First-principles data

[r2SCAN+rVV10] defect chalcopyrite ZnIn2Se4(100)/cubic ZnAl2O4(100) junction: shortest interfacial contact distance = 1.99 Å
[r2SCAN+rVV10] tetragonal ZrO2(100)/PbFCl-type CaHBr(001) junction: work per unit area to separate the interface into two free surfaces = 0.317 J/m2, shortest interfacial contact distance = 3.21 Å, interface dipole barrier = 0.228 eV